DFT results

r2SCAN+rVV10 run on bare AlN (10-10) substrate, C atom (in C2H6N; bonded to 3 H and N; C-N 1.42 Å) of reacted W(NtBu)2(NMe2)2 (split into C10H24N3W (on Al and N) and C2H6N (on Al)), coverage 0.59 per nm² (remark: other products may be lower) finished: shortest bond length C-H = 1.09 Å, longest bond length C-H = 1.16 Å, height above the adsorbate-free surface's top heavy atom = 2.3 Å